Calculated properties

Compound & System & Method & Remark & Result \\
\hline
an isolated pair of neutral Ar and Mn atoms & lowest electronic state found, head-on collision, by centre-of-mass energy & scalar-relativistic CCSD(T) & not checked against measurements & distance of closest approach (at 1 eV) 2.342 Å; distance of closest approach (at 3 eV) 1.921 Å; distance of closest approach (at 10 eV) 1.554 Å; distance of closest approach (at 30 eV) 1.241 Å; distance of closest approach (at 100 eV) 0.924 Å; distance of closest approach (at 300 eV) 0.701 Å \\
Tc + Au system (two neutral atoms in free space) & head-on approach along the lowest potential curve found, at the stated c.m. energy & scalar-relativistic ωB97M-V & not checked against measurements & distance of closest approach (at 1000 eV) 0.736 Å; distance of closest approach (at 3000 eV) 0.539 Å \\
Rb + Ag system (two neutral atoms in free space) & head-on approach along the lowest potential curve found, at the stated c.m. energy & scalar-relativistic Hartree-Fock & not checked against measurements & distance of closest approach (at 1 eV) 2.443 Å; distance of closest approach (at 3 eV) 2.135 Å; distance of closest approach (at 10 eV) 1.770 Å; distance of closest approach (at 30 eV) 1.465 Å; distance of closest approach (at 100 eV) 1.160 Å; distance of closest approach (at 300 eV) 0.918 Å \\
In + Cs system (two neutral atoms in free space) & head-on approach along the lowest potential curve found, at the stated c.m. energy & scalar-relativistic CCSD(T) & not checked against measurements & distance of closest approach (at 1000 eV) 0.741 Å; distance of closest approach (at 3000 eV) 0.533 Å \\
Fe + Mo system (two neutral atoms in free space) & head-on approach along the lowest potential curve found, at the stated c.m. energy & scalar-relativistic MP2 & not checked against measurements & distance of closest approach (at 300 eV) 0.794 Å; distance of closest approach (at 1000 eV) 0.596 Å; distance of closest approach (at 3000 eV) 0.416 Å \\
an isolated pair of neutral Cr and Co atoms & lowest electronic state found, head-on collision, by centre-of-mass energy & scalar-relativistic CCSD(T) & not checked against measurements & distance of closest approach (at 10 eV) 1.299 Å; distance of closest approach (at 30 eV) 1.113 Å; distance of closest approach (at 100 eV) 0.898 Å; distance of closest approach (at 300 eV) 0.699 Å; distance of closest approach (at 1000 eV) 0.512 Å; distance of closest approach (at 3000 eV) 0.3547 Å \\
Cu + Kr system (two neutral atoms in free space) & head-on approach along the lowest potential curve found, at the stated c.m. energy & scalar-relativistic r²SCAN & not checked against measurements & distance of closest approach (at 1000 eV) 0.588 Å; distance of closest approach (at 3000 eV) 0.4088 Å \\
Mo + Lu system (two neutral atoms in free space) & head-on approach along the lowest potential curve found, at the stated c.m. energy & scalar-relativistic MP2 & not checked against measurements; far from CCSD(T), as second order isn't enough & distance of closest approach (at 10 eV) 1.550 Å; distance of closest approach (at 30 eV) 1.372 Å \\
Al + Ga system (two neutral atoms in free space) & head-on approach along the lowest potential curve found, at the stated c.m. energy & scalar-relativistic Hartree-Fock & not checked against measurements & distance of closest approach (at 1 eV) 1.965 Å; distance of closest approach (at 3 eV) 1.785 Å; distance of closest approach (at 10 eV) 1.506 Å; distance of closest approach (at 30 eV) 1.199 Å; distance of closest approach (at 100 eV) 0.901 Å; distance of closest approach (at 300 eV) 0.686 Å \\
Zn + Kr system (two neutral atoms in free space) & head-on approach along the lowest potential curve found, at the stated c.m. energy & scalar-relativistic MP2 & not checked against measurements & distance of closest approach (at 1000 eV) 0.596 Å; distance of closest approach (at 3000 eV) 0.4141 Å \\
an isolated pair of neutral Cu and I atoms & lowest electronic state found, head-on collision, by centre-of-mass energy & scalar-relativistic PBE0 & not checked against measurements & distance of closest approach (at 1 eV) 1.791 Å; distance of closest approach (at 3 eV) 1.714 Å; distance of closest approach (at 10 eV) 1.555 Å; distance of closest approach (at 30 eV) 1.348 Å; distance of closest approach (at 100 eV) 1.095 Å; distance of closest approach (at 300 eV) 0.874 Å \\
Si + S system (two neutral atoms in free space) & head-on approach along the lowest potential curve found, at the stated c.m. energy & scalar-relativistic Hartree-Fock & not checked against measurements & distance of closest approach (at 1 eV) 1.523 Å; distance of closest approach (at 3 eV) 1.474 Å; distance of closest approach (at 10 eV) 1.353 Å; distance of closest approach (at 30 eV) 1.169 Å; distance of closest approach (at 100 eV) 0.882 Å; distance of closest approach (at 300 eV) 0.627 Å \\
Mn + Se system (two neutral atoms in free space) & head-on approach along the lowest potential curve found, at the stated c.m. energy & scalar-relativistic r²SCAN & not checked against measurements & distance of closest approach (at 1 eV) 1.685 Å; distance of closest approach (at 3 eV) 1.619 Å; distance of closest approach (at 10 eV) 1.472 Å; distance of closest approach (at 30 eV) 1.270 Å; distance of closest approach (at 100 eV) 1.013 Å; distance of closest approach (at 300 eV) 0.787 Å \\
an isolated pair of neutral C and Cd atoms & lowest electronic state found, head-on collision, by centre-of-mass energy & scalar-relativistic PBE0 & not checked against measurements & distance of closest approach (at 1 eV) 1.669 Å; distance of closest approach (at 3 eV) 1.544 Å; distance of closest approach (at 10 eV) 1.331 Å; distance of closest approach (at 30 eV) 1.091 Å; distance of closest approach (at 100 eV) 0.830 Å; distance of closest approach (at 300 eV) 0.625 Å \\
an isolated pair of neutral Be and O atoms & lowest electronic state found, head-on collision, by centre-of-mass energy & scalar-relativistic CCSD(T) & not checked against measurements; less sure, as one determinant describes the pair poorly & distance of closest approach (at 3000 eV) 0.0913 Å \\
H + Ti system (two neutral atoms in free space) & head-on approach along the lowest potential curve found, at the stated c.m. energy & scalar-relativistic PBE0 & not checked against measurements & distance of closest approach (at 1000 eV) 0.1412 Å; distance of closest approach (at 3000 eV) 0.0678 Å \\
isolated neutral Pd–Pd diatomic system & head-on approach along the lowest potential curve found, at the stated c.m. energy & scalar-relativistic Hartree-Fock & not checked against measurements & distance of closest approach (at 1 eV) 2.182 Å; distance of closest approach (at 3 eV) 1.986 Å; distance of closest approach (at 10 eV) 1.719 Å; distance of closest approach (at 30 eV) 1.458 Å; distance of closest approach (at 100 eV) 1.172 Å; distance of closest approach (at 300 eV) 0.927 Å \\
P + Pd system (two neutral atoms in free space) & head-on approach along the lowest potential curve found, at the stated c.m. energy & scalar-relativistic ωB97M-V & not checked against measurements & distance of closest approach (at 1 eV) 1.693 Å; distance of closest approach (at 3 eV) 1.609 Å; distance of closest approach (at 10 eV) 1.443 Å; distance of closest approach (at 30 eV) 1.240 Å; distance of closest approach (at 100 eV) 1.000 Å; distance of closest approach (at 300 eV) 0.783 Å \\
an isolated pair of neutral Co and Te atoms & lowest electronic state found, head-on collision, by centre-of-mass energy & scalar-relativistic LDA & not checked against measurements & distance of closest approach (at 1000 eV) 0.620 Å; distance of closest approach (at 3000 eV) 0.4471 Å \\
He + Sn system (two neutral atoms in free space) & head-on approach along the lowest potential curve found, at the stated c.m. energy & scalar-relativistic ωB97M-V & not checked against measurements & distance of closest approach (at 1000 eV) 0.2831 Å; distance of closest approach (at 3000 eV) 0.1605 Å \\
Ge + Rb system (two neutral atoms in free space) & head-on approach along the lowest potential curve found, at the stated c.m. energy & scalar-relativistic r²SCAN & not checked against measurements & distance of closest approach (at 1000 eV) 0.612 Å; distance of closest approach (at 3000 eV) 0.4266 Å \\
an isolated pair of neutral As and Pb atoms & lowest electronic state found, head-on collision, by centre-of-mass energy & scalar-relativistic PBE0 & not checked against measurements; lacks spin-orbit coupling, which matters here & distance of closest approach (at 1 eV) 1.934 Å; distance of closest approach (at 3 eV) 1.847 Å; distance of closest approach (at 10 eV) 1.672 Å; distance of closest approach (at 30 eV) 1.451 Å; distance of closest approach (at 100 eV) 1.181 Å \\
an isolated pair of neutral Co and Ir atoms & lowest electronic state found, head-on collision, by centre-of-mass energy & scalar-relativistic MP2 & not checked against measurements; lacks spin-orbit coupling, which matters here; less sure, as one determinant describes the pair poorly; far from CCSD(T), as second order isn't enough & distance of closest approach (at 1 eV) 1.642 Å; distance of closest approach (at 3 eV) 1.583 Å; distance of closest approach (at 10 eV) 1.447 Å \\
C + Ir system (two neutral atoms in free space) & head-on approach along the lowest potential curve found, at the stated c.m. energy & scalar-relativistic CCSD(T) & not checked against measurements & distance of closest approach (at 300 eV) 0.647 Å; distance of closest approach (at 1000 eV) 0.445 Å; distance of closest approach (at 3000 eV) 0.2967 Å \\
Ba + La system (two neutral atoms in free space) & head-on approach along the lowest potential curve found, at the stated c.m. energy & scalar-relativistic PBE0 & not checked against measurements & distance of closest approach (at 1000 eV) 0.750 Å; distance of closest approach (at 3000 eV) 0.538 Å \\
He + Co system (two neutral atoms in free space) & head-on approach along the lowest potential curve found, at the stated c.m. energy & scalar-relativistic LDA & not checked against measurements & distance of closest approach (at 1000 eV) 0.2201 Å; distance of closest approach (at 3000 eV) 0.1198 Å \\
an isolated pair of neutral Ir and Pt atoms & lowest electronic state found, head-on collision, by centre-of-mass energy & scalar-relativistic LDA & not checked against measurements & distance of closest approach (at 1000 eV) 0.778 Å; distance of closest approach (at 3000 eV) 0.589 Å \\
Tc + Ag system (two neutral atoms in free space) & head-on approach along the lowest potential curve found, at the stated c.m. energy & scalar-relativistic r²SCAN & not checked against measurements & distance of closest approach (at 300 eV) 0.922 Å; distance of closest approach (at 1000 eV) 0.695 Å; distance of closest approach (at 3000 eV) 0.4946 Å \\
Br + Nb system (two neutral atoms in free space) & head-on approach along the lowest potential curve found, at the stated c.m. energy & scalar-relativistic r²SCAN & not checked against measurements & distance of closest approach (at 1 eV) 1.857 Å; distance of closest approach (at 3 eV) 1.788 Å; distance of closest approach (at 10 eV) 1.633 Å; distance of closest approach (at 30 eV) 1.420 Å; distance of closest approach (at 100 eV) 1.143 Å; distance of closest approach (at 300 eV) 0.881 Å \\
Br + Ba system (two neutral atoms in free space) & head-on approach along the lowest potential curve found, at the stated c.m. energy & scalar-relativistic ωB97M-V & not checked against measurements & distance of closest approach (at 1 eV) 2.107 Å; distance of closest approach (at 3 eV) 2.023 Å; distance of closest approach (at 10 eV) 1.834 Å; distance of closest approach (at 30 eV) 1.575 Å; distance of closest approach (at 100 eV) 1.245 Å; distance of closest approach (at 300 eV) 0.950 Å \\
Se + Bi system (two neutral atoms in free space) & head-on approach along the lowest potential curve found, at the stated c.m. energy & scalar-relativistic PBE0 & not checked against measurements; lacks spin-orbit coupling, which matters here & distance of closest approach (at 1 eV) 1.944 Å; distance of closest approach (at 3 eV) 1.871 Å; distance of closest approach (at 10 eV) 1.711 Å; distance of closest approach (at 30 eV) 1.493 Å; distance of closest approach (at 100 eV) 1.209 Å \\
an isolated pair of neutral Nb and Rh atoms & lowest electronic state found, head-on collision, by centre-of-mass energy & scalar-relativistic r²SCAN & not checked against measurements & distance of closest approach (at 1 eV) 1.653 Å; distance of closest approach (at 3 eV) 1.606 Å; distance of closest approach (at 10 eV) 1.495 Å; distance of closest approach (at 30 eV) 1.336 Å; distance of closest approach (at 100 eV) 1.116 Å; distance of closest approach (at 300 eV) 0.905 Å \\